Calculated properties

InGaZnO4 in the amorphous phase, O atom (neighbours Ga at 1.83 Å (which has 4 O), Ga at 1.92 Å (3 O), In at 2.18 Å (6 O); 3.03 Å from the defect) at an O vacancy holding one H (charge -1; as H on metal; the missing O was bonded to 2 Ga and 1 Zn; nearest metals Ga at 1.6 Å, Zn at 1.6 Å, Ga at 1.9 Å, Zn at 3.6 Å and Ga at 3.8 Å)
functional: r2SCAN ΔSCF
remark: not checked against measurements; a learned potential made the glass; metals trap two of the electrons, and in HSE06 such forms are almost never as stable as charge +1; includes a lasting rearrangement of the glass; without the cell's charged background, about 0.2 eV higher per unit of positive charge
O 1s XPS binding energy shift vs. the mean over O atoms in the defect-free film: -0.12 eV

a free-standing (100) film of 6 cation layers cut from monoclinic (P21/c) Hf0.5Zr0.5O2, Hf and Zr in alternate planes, with 1 × (3 O replaced by 2 N) on each face per 27 Å² cell
functional: r2SCAN+rVV10
remark: not checked against measurements
cation sublattice layer spacing L1–L2 (L1 at the surface, both faces averaged): 2.061 Å
cation sublattice layer spacing L2–L3 (L1 at the surface, both faces averaged): 2.796 Å
cation sublattice layer spacing L3–L4 (L1 at the surface, both faces averaged): 2.244 Å

Si in Fd-3m, Bi on Si's site at the 90° Shockley partial, Burgers vector 1/6⟨112⟩, line along ⟨110⟩, glide plane (111), core structure: glide set, with the double-period reconstruction, one defect per 15.4 Å of line
functional: r2SCAN
nearest-neighbor distance of Bi in bulk, q = +1: 2.62 Å
Löwdin atomic charge on Bi in the bulk (q = +1): 0.31 e

amorphous In-Ga-Zn oxide (In:Ga:Zn = 4:2:3), Ga atom (neighbours O at 1.79, 1.81, 1.87 and 1.88 Å; nearest metal Ga at 2.94 Å; 2.78 Å from the defect) at interstitial H (charge +1; as a hydroxyl; nearest metals Zn at 2.5 Å, Zn at 2.5 Å, In at 2.5 Å, Ga at 2.8 Å and Ga at 2.8 Å)
functional: r2SCAN
remark: such values missed their lab check; a learned potential made the glass
⁷¹Ga quadrupolar coupling constant C_Q: -21.5 MHz
EFG tensor asymmetry: 0.84

clean TiN(100), reaction Ru(tmm)(CO)3 → Ru(tmm)(CO)2* + CO* (Ru(tmm)(CO)3 = tricarbonyl(trimethylenemethane)ruthenium) at a full inhibitor layer of pivalic acid (bound by tBuCOOH → C5H9O2* + ½ H2; 3.9 per nm²), less one molecule per cell,, in-plane cell area 1.78 nm²
functional: optB88-vdW//r2SCAN+rVV10
remark: not checked against measurements; from a constrained structure, not a true saddle
apparent activation energy relative to the separated reactants: 1.90 eV
activation energy E_a referenced to the adsorbed state: 2.48 eV
change in transition-state energy due to the inhibitor (inhibited − uninhibited, most favorable site on each): 2.47 eV

the Σ67 (337)[1-10] symmetric tilt grain boundary in rock-salt ZrN
functional: RPBE
remark: not checked against measurements; a lower structure may exist; may depend on the cell's size
grain boundary formation energy: 2.088 J m-2

amorphous Al2O3 with 7.2 OH per nm², H2 adsorbed on a full inhibitor layer of methanesulfonic acid (bound by MeSO3H + OH* → CH3SO3* + H2O; 3.6 per nm²), 1.11 nm² cell, gas at 10 Pa
functional: transition-state theory on ωB97M-V//r2SCAN+rVV10
remark: r2SCAN+rVV10 missed its lab check on layers' densities and losses; one patch of a glass that a learned potential made; the reference surface relaxed to a lower form; the slab has a lower form
common logarithm of the fraction of sites occupied by the intact molecule at equilibrium at 250 °C, disregarding reactions: -7.7

cyclic C(CH2CH3)(O)CHCCHCHCH adsorbed on the Ru(0001) surface
functional: optB88-vdW//rev-vdW-DF2
remark: the same calculation in rev-vdW-DF2 missed its lab check
E_form (ref. CH4(g), H2O(g), H2(g)): 6.62 eV

a-In-Zn-O (cation ratio In:Zn = 2:1), 96 O atoms, defect-free, melt-quenched sample 1
functional: r2SCAN with semicore states
remark: such values missed their lab check; a learned potential made the glass
mean absolute C_Q(¹⁷O) (all sites): 2.72 MHz
mean oxygen-17 quadrupolar coupling magnitude C_Q for the 24 atoms with 3 metal nearest neighbours: 4.32 MHz
mean oxygen-17 quadrupolar coupling magnitude C_Q for the 67 atoms with 4 metal nearest neighbours: 2.22 MHz
mean oxygen-17 quadrupolar coupling magnitude C_Q for the 5 atoms with 5 metal nearest neighbours: 1.57 MHz

Hf0.5Zr0.5O2:Er (Pca2₁, 6.25% cation-site substitution, 1.56% of O sites vacant for charge balance), cell and ions relaxed to zero stress, single Hf15Zr15Er2O63 SQS cell, single-domain state, 1 along the long axis, 3 along P measured from the fluorite phase
functional: HSE06
remark: not checked against measurements
piezo coefficient d33: -1.5 pm/V
piezo coefficient d31: -3.2 pm/V
piezo coefficient d32: -2.1 pm/V
piezo coefficient d15: -3.3 pm/V
piezo coefficient d24: 6.5 pm/V
effective thin-film piezoelectric constant d33,f, clamped in plane, along c: -3.02 pm/V

baddeleyite-type HfO2, (H_i–F_i) defect complex, net magnetization 1 μB (q = -1), 0 μB (q = -2), metastable geometry for q = -1
functional: r2SCAN
remark: one charge is never the lowest (negative U); the pair isn't bound at some charges; the host also self-traps holes; such barriers missed their lab check, and real ones can be far lower
Marcus activation energy for hole capture by the defect in charge state -2: 0.02 eV

aqueous cleavage of the Sb-O bond of Sb(OH)2-OSb(OH)2 (a cluster model of the native oxide of a III-V compound of Sb) by H3PO4, 3 additional explicit water molecules, 1 M etchant, associative pathway, not the lowest path found
functional: LC-ωPBE-D3(BJ)/SMD//B3LYP-D4
remark: this method missed its lab check; rough, as a constrained structure stands in for a saddle
ΔG‡ at 25 °C (maximum rise in G from the reactants or any prior minimum): 22.9 kJ/mol

methylated amorphous SiO2 (a model of SiOCH), with 2.8 Si-CH3 and 1.4 OH per nm², reaction O-H* + MoOF4 → O-MoOF3* + HF, 1.45 nm² cell
functional: r2SCAN+rVV10
remark: one patch of a glass that a learned potential made; the slab may have a lower form
Mo-O distance of the bond formed in the reaction, in the product geometry: 1.85 Å

AlH(CH3)2Cl* on Al-terminated θ-CuAl2(001)
functional: rev-vdW-DF2
remark: this method missed its lab check; an adsorbate has partly split
energy of formation from Al(s), CH4(g), HCl(g) and H2(g): -1.47 eV

intermediate in the aqueous cleavage of the Si-O bond of Si(OH)2-O in the ring Si(OH)2O(SiH2O)2 (a cluster model of strained SiO2) by HF, 3 further explicit waters, etchant at 1 mol/L, associative path; at this point: adduct
functional: ωB97M-V/SMD//B3LYP-D4
Si-O Wiberg bond order (bond to the leaving group): 0.50
central Si atomic charge (IAO): 1.91 e
IAO-derived partial atomic charge on the O being displaced: -1.00 e
WBI of the newly formed Si–F bond: 0.48

clean (110) facet of Mo, bis(cyclopentadienyl)ruthenium adsorbed, in-plane cell area 1.12 nm²
functional: RPBE//r2SCAN+rVV10
remark: not checked against measurements; crowded by its periodic images; the adsorbed molecule has a nearly broken bond
molecular ΔE_ads (negative for binding): -1.14 eV

Sr3Ti2O7:Ca (Ruddlesden-Popper structure, 2 Ca in place of Sr per 2 f.u.), lowest arrangement found, stress-free, space group Cc, the ideal Ruddlesden-Popper cell's axes a ≤ b
functional: PBEsol
remark: not checked against measurements; includes local shifts around the defects
average polar displacement of Ti along a: 0.043 Å
b component of the average Ti polar displacement: 0.043 Å
average polar displacement of Ti along c: 0.008 Å

Fd-3m Si_(1−x)Bi_x with x = 1.85% (9.2×10²⁰ substitutional Bi atoms per cm³), periodic charge-neutral doping, pristine r2SCAN lattice constants, SOC not included
functional: LAK on r2SCAN geometries
remark: not checked against measurements
folding-corrected band slope dE/dk at the Fermi surface relative to the undoped band's: 0.98
spectral weight of the unfolded band at the Fermi surface: 92 %
site-projected band weight on Bi (Fermi surface): 6.1 %
band weight on replaced host atom (undoped, at FS): 1.9 %

beta-Si3N4, Vac_N center, energetically preferred configuration in each charge state
functional: r2SCAN
remark: not checked against measurements
lowest principal value of the force dipole tensor at defect charge q = +1, Fermi level at the top of the valence band (positive when it dilates the crystal): -4.4 eV
middle principal elastic dipole moment at charge +1, Fermi level at VBM (sign convention: positive expands the crystal): -4.4 eV
maximum eigenvalue of the elastic dipole tensor P_ij for q = +1 and E_F = E_VBM (positive = expansive): -3.3 eV

Σ7(321)[-111] symmetric tilt GB of CsCl-type NiAl with P replacing Al, solute coverage of 1.09 nm⁻²
functional: PBEsol + Landauer transport
remark: the same calculation in r2SCAN missed its lab check on pure metals' clean boundaries; may not be converged
solute-induced increase in specific grain boundary resistance: 0.080 fΩ m²
area-normalized resistance: 0.789 fΩ m²
mean electron reflection probability: 45.3 %
G/A (Landauer): 0.5736 ×10¹⁵ S/m²

Hf0.5Zr0.5O2:Er (Pca2₁, 6.25% cation-site substitution, 1.56% of O sites vacant for charge balance), single-domain (001) epitaxial film at 0% in-plane biaxial strain, single Hf15Zr15Er2O63 SQS, 1 ∥ long axis, 3 ∥ polarization defined relative to the fluorite phase
functional: r2SCAN+rVV10
remark: not checked against measurements
piezoelectric modulus e33: -1.40 C m⁻²
piezoelectric modulus e31: -1.27 C m⁻²
piezoelectric modulus e32: -1.55 C m⁻²
piezoelectric modulus e15: -0.18 C m⁻²
piezoelectric modulus e24: 0.65 C m⁻²

Ni in place of one Mo atom 4.6 Å below the Mo/Si-terminated tetragonal MoSi2(110) surface
functional: rev-vdW-DF2
vertical position of Ni above the clean surface's outermost atoms: -4.50 Å
Ni displacement from the ideal lattice site: 0.06 Å
nearest-neighbor Ni–Si distance: 2.58 Å
AIM atomic charge q_Ni: -0.18 e
maximum atomic displacement d_max in the host: 0.03 Å

clean (110) facet of W, reaction Hf(MeCp)2Me2 → C14H19Hf* + H* (by C-H scission; Hf(MeCp)2Me2 = dimethylbis(methylcyclopentadienyl)hafnium) at a full inhibitor layer of aniline (bound by aniline → C6H6N* + ½ H2; 2.0 per nm²), less one molecule per cell,, in-plane cell area 1.48 nm²
functional: rev-vdW-DF2//r2SCAN+rVV10
remark: not checked against measurements
ΔE, separated reactants → adsorbed products: -1.98 eV

(10-14) NiCl2 with one additional NiCl2 unit, reaction Ni* + 2 Cl* + 2 NH3(g) → NiCl2(NH3)2(g) at the added Ni atom (originally bonded to 4 Cl), 1.44 nm² slab cell
functional: r2SCAN+rVV10
remark: not checked against measurements; another spin state is close in energy
energy of the overall reaction per atom removed: -1.01 eV

vacuum-separated ZrO2 (111) slab containing 4 cation planes and constructed from the non-centrosymmetric orthorhombic structure (space group Pca2_1), polarization along c, 1 OH⁻ adsorbed on the positive surface and 1 H⁺ on the negative surface per 46 Å² cell
functional: r2SCAN+rVV10
remark: not checked against measurements
d_1,2 (cation layers numbered from the P+ surface): 2.976 Å
d_2,3 (cation layers numbered from the P+ surface): 2.964 Å
d_3,4 (cation layers numbered from the P+ surface): 2.952 Å

Ge-Si bond oxidation in SiGe (modeled as a Ge(SiH3)F2-SiH3 cluster) by peracetic acid (PAA) in aqueous solution, 1 M etchant, +3 explicit H2O, multi-step oxidation
functional: B3LYP-D4/C-PCM
remark: this method missed its lab check; ωB97M-V's barriers for Ge and SiGe are far above those from measured etch rates
G(top) − G(bottom) at 25 °C for the two points that set the ωB97M-V barrier: 44.3 kJ/mol

gas-phase dissociation HfCl2(NMe2)2 → HfCl(NMe2)2 + Cl
functional: B2GP-PLYP-D3(BJ)//ωB97X-D3(BJ)
remark: not checked against measurements
bond dissociation energy at 0 K: 5.53 eV

non-crystalline In–Ga–Zn oxide with [In]:[Ga]:[Zn] = 1:3:6, Zn atom (with a share of the trapped electrons; neighbours O at 1.99, 2.00 and 2.00 Å; nearest metal In at 2.59 Å; 4.65 Å from the defect) at interstitial H (charge -1; as a hydroxyl; nearest metals Zn at 2.4 Å, Zn at 2.7 Å, In at 2.7 Å, In at 2.7 Å and In at 2.8 Å)
functional: r2SCAN
remark: not checked against measurements; a learned potential made the glass; metals trap two of the electrons, and in HSE06 such forms are almost never as stable as charge +1; includes a lasting rearrangement of the glass; without the cell's charged background, about 0.2 eV higher per unit of positive charge; with the core hole its sign may differ
initial-state Zn 1s binding energy relative to the average for zinc in the defect-free film: 0.68 eV
initial-state chemical shift of the Zn 1s XPS binding energy from the same atom's defect-free value: 0.57 eV

TiO2:Al,H (rutile, 1 Al_Ti + 1 H_i in 16 f.u.), stress-free P1 structure, lowest-energy arrangement identified
functional: r2SCAN+rVV10
remark: not checked against measurements; the rutile cell can't hold a distortion that may lower it
calculated bandgap energy: 2.3 eV

one W atom on free-standing graphene bearing a double vacancy with 4 rim substitutions alternating between N and O
functional: HSE06+rVV10 on r2SCAN+rVV10 geometries
remark: the same calculation in r2SCAN+rVV10 missed its lab check; a lower state that displaces an atom of the sheet isn't counted
binding energy at the most stable site, relative to the free atom (positive = bound): 5.44 eV
most favourable site energy, adatom on the perfect sheet taken as zero: -4.88 eV

PuNi3-type YIr3, r²SCAN geometry
functional: LAK + Boltzmann transport with a constant mean free path
remark: not checked against measurements
three-axis-averaged transverse orbital Δρ/ρ(0) at Bℓ = 100 T nm (ℓ the mean free path): 3.2 %
three-axis-averaged transverse orbital Δρ/ρ(0) at Bℓ = 1000 T nm (ℓ the mean free path): 70 %
orbital magnetoresistance with field parallel to current (average of three axes, B times mean free path = 100 T nm): 1.6 %
orbital magnetoresistance with field parallel to current (average of three axes, B times mean free path = 1000 T nm): 24 %

reactant complex of the gas-phase addition Ta((CH3)3CN)(N(CH3)2)3 + N2H4 → Ta((CH3)3CNH)(N(CH3)2)3(NH2NH), 2S+1 = 1
functional: PW6B95-D3(BJ)//ωB97X-D3(BJ)
remark: not checked against measurements
H_rel (298 K, separated reactants as zero): -36.1 kJ/mol